Computed values

At the DFT (LDA) level, PbGe₃O₈ [C2/m] shows an E_form of -1.72 eV/atom.

At the DFT (r2SCAN) level, P₄Ta₂O₁₁ [P1̄] shows an E_form of -2.22 eV/atom.

According to hybrid DFT (HSE06), Be2Zn5Se2Te5 [R3m] (remark: doubtful: it includes the strain energy of another functional's geometry) has an E_form of -0.60 eV/atom.

According to DFT (PBEsol), BaMgTe₂ [P4/mmm] has an E_form of -1.08 eV/atom.

At the PET-MAD-S 1.6 (machine-learned potential) level, TiSnPt₁₀P₂ [I4/mmm] shows an E_form of -0.56 eV/atom.

According to hybrid DFT (HSE06), FrK₂Ag₃Sb₂ [R3̄m] has an E_form of -0.41 eV/atom.

At the r2SCAN+rVV10 level, ZnAt₂ [P6₃mc] shows an E_form of -0.62 eV/atom.

At the DFT (PBEsol) level, TaNbIr₆ [P6̄m2] shows an E_form of -0.65 eV/atom.

At the SCAN+rVV10 level, RuIn₂ [P4/mmm] shows an E_form of -0.14 eV/atom.

According to DFT (PBEsol), BaAu₃Ni₂ [P6/mmm] has an E_form of -0.26 eV/atom.

According to SCAN, HfMoS2Te2 [P-6m2] (remark: doubtful: it includes the strain energy of another functional's geometry) has an E_form of -0.67 eV/atom.

At the DFT (PBEsol) level, LaFeAl₄ [Pmma] shows an E_form of -0.45 eV/atom.

According to DFT (r2SCAN), InAlSe₂ [R3̄m] has an E_form of -0.69 eV/atom.

According to DFT (PBEsol), AgNaIn₂Te₄ [I4̄2m] has an E_form of -0.34 eV/atom.

According to SevenNet-0 (machine-learned potential), Lu₂ZnSi [P4/mmm] has an E_form of -0.52 eV/atom.

According to DFT (PBEsol), strontium orthogermanate [P2₁/c] has an E_form of -2.62 eV/atom.

At the DFT (PBEsol) level, NiAg₂CuSn₂ [Immm] shows an E_form of -0.01 eV/atom.

According to BLYP+D3, Cd₄SnSiO₈ [P3m1] has an E_form of -1.62 eV/atom.

According to DFT (PBEsol), Y₄AuHg [P4/mmm] has an E_form of -0.46 eV/atom.

According to DFT (LDA), HfSnS4 [C2/m] has an E_form of -1.19 eV/atom.

At the WC level, Mg₅S₄Te [I4̄] (remark: doubtful: it includes the strain energy of another functional's geometry) shows an E_form of -1.29 eV/atom.

At the MS-B86bl level, HfTaV2Ge2 [P4mm] shows an E_form of -0.57 eV/atom.

According to RPA@r2SCAN, NiCu₆In [P6̄m2] has an E_form of 0.01 eV/atom.

According to MS0, AgCuHgSnSe₄ [Ama2] (remark: doubtful: it includes the strain energy of another functional's geometry) has an E_form of -0.19 eV/atom.

According to DFT (r2SCAN), Pb₅SnS₃Te₃ [P3m1] has an E_form of -0.52 eV/atom.

At the DFT (r2SCAN) level, Li2MgGeS4 [I-4] shows an E_form of -1.22 eV/atom.

According to MACE-MPA-0 (machine-learned potential), silver zinc tin sulfide [P4̄2c] has an E_form of -0.39 eV/atom.

At the LAK level, BaSrAu₂O₈ [P1] (remark: doubtful: it includes the strain energy of another functional's geometry) shows an E_form of -1.18 eV/atom.

At the TM level, TaPt₆Pb [P4/mmm] shows an E_form of -0.40 eV/atom.

According to GAM, WTi₂Mo₂C₅ [R3m] (remark: doubtful: it includes the strain energy of another functional's geometry) has an E_form of 0.27 eV/atom.

At the MACE-MPA-0 (machine-learned potential) level, tetragonal manganese mononitride shows an E_form of -0.29 eV/atom.

At the DFT (r2SCAN) level, W₂Mn₄GeSi [P4/mmm] shows an E_form of 0.07 eV/atom.